DFT results

Task: estimate the DFT-r2SCAN result for IrGaCa2O6 in P2_1/c.
Answer: mh at 17° to the (100) plane normal 7.2 mₑ, valence-band hole effective mass at an angle of 17° to c 13 mₑ and hole effective mass along the b axis 19 mₑ

Task: estimate the r2SCAN+rVV10 result for C11H11N3S2 in P-1.
Answer: effective mass of holes at 10° to the a-axis 6.2 mₑ and effective hole mass at 10 degrees from the direction perpendicular to the a–c plane 20 mₑ

Task: estimate the DFT-r2SCAN result for ScAgSe2 in Cm.
Answer: hole eff. mass (c direction) 0.31 mₑ, hole effective mass along the b axis 0.46 mₑ and hole effective mass perpendicular to the bc plane 1.9 mₑ

Q: What does r2SCAN+rVV10 give for MnCaBaTe3 in Cmcm?
A: The hole effective mass along the b axis is 1.1 mₑ, the hole eff. mass (c direction) is 2.5 mₑ and the a-axis hole effective mass is 2.7 mₑ.

Q: What does r2SCAN+rVV10 give for Tl3MgIn3Br8 in R-3m?
A: The effective mass of holes in the a–b plane is 0.76 mₑ and the hole eff. mass (c direction) is 0.57 mₑ.

Q: What does r2SCAN+rVV10 give for ZrSrCl6 in R-3?
A: The effective mass of holes in the a–b plane is 8.4 mₑ and the hole eff. mass (c direction) is 5.7 mₑ.

Q: What does r2SCAN+rVV10 give for Li4Dy3TmTe8 in R-3m?
A: The effective mass of holes in the a–b plane is 0.81 mₑ and the hole eff. mass (c direction) is 0.37 mₑ.

Q: What does DFT-r2SCAN give for TiNa2O2S in C2/c?
A: The hole effective mass mh* at 2° to the [101] axis is 0.70 mₑ, the hole effective mass along the b axis is 7.4 mₑ and the hole effective mass mh* at 2° to the [10−1] axis is 22 mₑ.